Computed values

formula, symmetry, theory, remark, E_form [eV/atom]
YZn2Ga2, P4/nmm, SevenNet-0 (machine-learned potential), -, -0.45
TaW3SSe7, P3m1, SCAN+rVV10, doubtful: it includes the strain energy of another functional's geometry, -0.62
GeSc2Te, "I-42d, No. 122", PET-OMat-S (machine-learned potential), -, -0.52
CuPtScZn, "F-43m, No. 216", DFT (LDA), -, -0.63